According to DFT (r2SCAN), Pt on SiGe(001) has an interfacial energy γ of -4.13 J m⁻².
At the DFT (r2SCAN) level, the Nb/ZnTe(001) interface shows an interfacial energy γ of 0.608 J m⁻².
According to DFT (r2SCAN), the NiAl/InGaAs₂(110) interface has an interfacial energy γ of 1.30 J m⁻².
At the DFT (r2SCAN) level, the Zr₅Si₃/BeTe(110) interface shows an interfacial energy γ of 0.119 J m⁻².
At the DFT (r2SCAN) level, the Hf₃Si₂/InAlAs₂(110) interface shows an interfacial energy γ of 0.849 J m⁻².
At the DFT (r2SCAN) level, Ti2AlC on InAs(110) shows an interfacial energy γ of -0.189 J m⁻².
According to DFT (r2SCAN), the Yb/Ge(110) interface has an interfacial energy γ of -1.81 J m⁻².
According to DFT (r2SCAN), the NiAs/Cd₂SeTe(001) interface has an interfacial energy γ of 0.890 J m⁻².
According to DFT (r2SCAN), Dy on Ga2AsP(110) has an interfacial energy γ of -2.95 J m⁻².
According to DFT (r2SCAN), the Os/SiGe(001) interface has an interfacial energy γ of 1.51 J m⁻².
At the DFT (r2SCAN) level, C49-TiSi2 on GaAs(001) shows an interfacial energy γ of 0.450 J m⁻².
At the DFT (r2SCAN) level, WSi2 on GaSb(110) shows an interfacial energy γ of 1.89 J m⁻².
At the DFT (r2SCAN) level, the ScAs/Si(111) interface shows an interfacial energy γ of 0.471 J m⁻².
According to DFT (r2SCAN), the Pt/AlSb(001) interface has an interfacial energy γ of -2.98 J m⁻².
At the DFT (r2SCAN) level, W on Si(111) shows an interfacial energy γ of 1.35 J m⁻².
According to DFT (r2SCAN), ZrGe2 on CdSe(10-10) has an interfacial energy γ of -0.246 J m⁻².
According to DFT (r2SCAN), the Au/BAs(110) interface has an interfacial energy γ of 1.22 J m⁻².
At the DFT (r2SCAN) level, the Sb/GaAs(110) interface shows an interfacial energy γ of 0.599 J m⁻².
According to DFT (r2SCAN), the LaSi/SiGe(001) interface has an interfacial energy γ of 0.522 J m⁻².
At the DFT (r2SCAN) level, TiC on BeTe(110) shows an interfacial energy γ of 0.603 J m⁻².
At the DFT (r2SCAN) level, NiGe on Ge(110) shows an interfacial energy γ of 1.05 J m⁻².
At the DFT (r2SCAN) level, the Rh/CdSe(0001) interface shows an interfacial energy γ of 1.03 J m⁻².
At the DFT (r2SCAN) level, Ho on InAlP2(001) shows an interfacial energy γ of -2.97 J m⁻².
According to DFT (r2SCAN), the Al/InGaAs₂(001) interface has an interfacial energy γ of 0.596 J m⁻².
At the DFT (r2SCAN) level, the Sn/In₂AsP(001) interface shows an interfacial energy γ of 0.339 J m⁻².
At the DFT (r2SCAN) level, the Bi/BeTe(110) interface shows an interfacial energy γ of 0.641 J m⁻².
According to DFT (r2SCAN), the V/GaP(001) interface has an interfacial energy γ of -0.273 J m⁻².
According to DFT (r2SCAN), the Ir/SiGe(110) interface has an interfacial energy γ of -1.11 J m⁻².
According to DFT (r2SCAN), Zr5Si3 on BP(110) has an interfacial energy γ of 1.19 J m⁻².
According to DFT (r2SCAN), the VSi₂/Si(111) interface has an interfacial energy γ of 1.92 J m⁻².
According to DFT (r2SCAN), the Gd/Si(111) interface has an interfacial energy γ of -1.72 J m⁻².
At the DFT (r2SCAN) level, the Gd/BAs(110) interface shows an interfacial energy γ of -2.65 J m⁻².